Computed values

At the DFT-PBE level, Sr2HfSnO6 [C2/m, No. 12] (remark: doubtful) shows a hole effective mass m_h* harmonically averaged over directions of 2.099 m_0.
At the optB88-vdW level, KH2PO3S [Cm, No. 8] (ε_biax = +1% in the (010) plane, all other strains zero) shows an electron effective mass of 0.46 m_0.
According to DFT-PBE, CoSi2 [I4/mmm, No. 139] has a ΔE_f of -0.05 eV per atom. Measurements on CoSi2 (Fm-3m) find a formation enthalpy of -24.6 kcal/mol (298 K).
According to WC, HfC [P63/mmc, No. 194] (remark: doubtful: it includes the strain energy of another functional's geometry) has an E − E_rocksalt of 309.4 meV atom⁻¹.
According to MACE-MPA-0+D3(BJ) (machine-learned potential), tetragonal perovskite BaTiO3 (+1% isotropic strain within the (110) plane) has an energy relative to the unstrained structure of 2.191 meV atom⁻¹ and a mean in-plane stress (negative in compression) of 2.620 GPa.
At the GFN1-xTB (tight binding) level, In3GaP3As [R3m, No. 160] (-2% isotropic strain within the (0001) plane) shows an energy relative to the unstrained structure of 7.561 meV atom⁻¹ and a mean in-plane stress (negative in compression) of -2.398 GPa.
At the DFT-PBEsol level, HfSn3O8 [C222, No. 21] (remark: doubtful) shows a hole effective mass m_h* harmonically averaged over directions of 3.003 m_0.
According to DFT (LDA), TiCrO3 [R3c] has a maximum local spin moment of 2.105 μB.